DFT results

- anatase (TiO₂)_8 containing 1 substitutional Hf at Ti positions, film orientation: (001), biaxial strain: +2%, SG: P2: r2SCAN+rVV10 (remark: not checked against measurements) effective coordination number of Hf 6, largest displacement of Hf from its ideal site 0.02 Å, largest displacement of O from its ideal site 0.13 Å
- tetragonal (P42/nmc) Hf0.5Zr0.5O2, clamped to the polar phase's (101) plane at -3% biaxial strain, in its own lowest orientation, one quasi-random Hf16Zr16O64 cell: r2SCAN+rVV10 effective coordination number of Hf 6.5, mean bond length of Hf 2.115 Å, effective coordination number of Zr 6.5, mean bond length of Zr 2.130 Å, effective coordination number of O 3.3, mean bond length of O 2.123 Å
- perovskite-type SrHfO₃, coherent (110) layer, biaxial misfit strain um = -2%, Pnma phase: r2SCAN+rVV10 (remark: not checked against measurements) effective coordination number of Hf 6, largest displacement of Hf from its ideal site 0.00 Å, largest displacement of O from its ideal site 0.44 Å
- monoclinic HfO₂ (P21/c) with uncompensated O vacancies on 4.69% of O sites, Hf₃₂O₆₁ supercell, zero stress: r2SCAN+rVV10 effective coordination number of Hf 6.4, mean bond length of Hf 2.123 Å, effective coordination number of O 3.4, mean bond length of O 2.124 Å
- polar Pca2₁ orthorhombic HfO₂, polar-phase (001) in-plane lattice, ε∥ = -3%, this phase in its lowest-energy epitaxial orientation: r2SCAN+rVV10 effective coordination number of Hf 6.8, mean bond length of Hf 2.123 Å, effective coordination number of O 3.4, mean bond length of O 2.122 Å
- polar orthorhombic (Pca21) HfO2 with uncompensated vacancies on 3.12% of the O sites, (001) film at 0% biaxial strain, Hf32O62 cell: r2SCAN+rVV10 effective coordination number of Hf 6.6, mean bond length of Hf 2.129 Å, effective coordination number of O 3.4, mean bond length of O 2.128 Å
- perovskite SrHfO₃ with 1 Ga and 1 Ta both substituting for Hf per 8 formula units, lowest-energy configuration found, relaxed to zero stress, space group P-1: r2SCAN+rVV10 (remark: not checked against measurements) effective coordination number of Hf 6, largest displacement of Hf from its ideal site 0.00 Å, mean bond length of Ta 1.987 Å, shortest bond of Ta 1.974 Å, effective coordination number of Ta 6, largest displacement of Ta from its ideal site 0.00 Å
- polar orthorhombic (Pca21) HfO2 with uncompensated vacancies on 1.56% of the O sites, (001) film at +2% biaxial strain, Hf32O63 cell: r2SCAN+rVV10 effective coordination number of Hf 6.6, mean bond length of Hf 2.143 Å, effective coordination number of O 3.4, mean bond length of O 2.143 Å
- Ruddlesden-Popper Ca2HfO4, (001) film at +2% biaxial strain, space group Pbca: r2SCAN+rVV10 (remark: not checked against measurements) effective coordination number of Hf 6, largest displacement of Hf from its ideal site 0.00 Å, largest displacement of O from its ideal site 0.65 Å
- vacancy-compensated Hf-doped rocksalt AlN (Hf on 6.25% and vacancies on 2.08% of all cation sites), zero external stress, random alloy modelled by one Al₄₄Hf₃N₄₈ SQS: r2SCAN+rVV10 effective coordination number of Hf 5.8, mean bond length of Hf 2.118 Å, effective coordination number of Al 5.9, mean bond length of Al 2.027 Å, effective coordination number of N 5.8, mean bond length of N 2.032 Å
- monoclinic (P21/c) Hf0.5Zr0.5O2 with N on 6.25% of the anion sites and compensating vacancies on 3.12% of the O sites, stress-free, one quasi-random Hf16Zr16O58N4 cell: r2SCAN+rVV10 effective coordination number of Hf 6.6, mean bond length of Hf 2.131 Å, effective coordination number of Zr 6.5, mean bond length of Zr 2.137 Å, effective coordination number of O 3.4, mean bond length of O 2.134 Å
- tetragonal (P42/nmc) Hf0.5Zr0.5O2 with S on 3.12% of the anion sites, zero external stress, random alloy modelled by one Hf₁₆Zr₁₆O₆₂S₂ SQS: r2SCAN+rVV10 (remark: the tetragonal cell is distorted, and is tetragonal only on average) effective coordination number of Hf 6.3, mean bond length of Hf 2.128 Å, effective coordination number of Zr 6.2, mean bond length of Zr 2.147 Å, effective coordination number of O 3.2, mean bond length of O 2.135 Å